Ti₃TaCo₄Cu₄ (Pmm2); MACE-MPA-0 (machine-learned potential); heat of formation: -0.10 eV/atom
TiZrW₂C₄ (P2/m); HSE06 hybrid DFT; heat of formation: -0.48 eV/atom
Nb₂RuIrO₈ (Imm2); MACE-MPA-0 (machine-learned potential); heat of formation: -1.88 eV/atom
Cu₅PS₄Cl₂ (Amm2); MACE-MPA-0 (machine-learned potential); heat of formation: -0.30 eV/atom
Li₂BaSiSTeSe₂ (Cm); r2SCAN meta-GGA; heat of formation: -1.37 eV/atom
TiNiAgAl (F4̄3m); DFT (PBEsol); heat of formation: -0.22 eV/atom
Mn₅Ni (Amm2); WC (remark: doubtful: it includes the strain energy of another functional's geometry); heat of formation: -0.02 eV/atom
Cd3SnHgSe5 (R3m); r2SCAN meta-GGA; heat of formation: -0.49 eV/atom